DFT results

geikielite (MgTiO3) (space group R-3) (at 2.5 GPa) was studied in PET-MAD-S 1.6 (machine-learned potential), where its lowest optical phonon at the zone centre (negative if imaginary) equals 232.6 cm⁻¹.